Within hybrid DFT (HSE06), MgCdSi2As4 [#82] (uniaxial [110] strain of +1.2%) is found to have a computed band gap of 1.81 eV.